Computed values

InGaS2 (P63mc), -1.5% biaxial strain in the (0001) plane by r²SCAN+D3(BJ) -> average volume per atom 23.3 Å³ per atom
TiTaW2N4 (P3m1) by PET-OMAD-S (machine-learned potential) -> heat of formation -0.70 eV per atom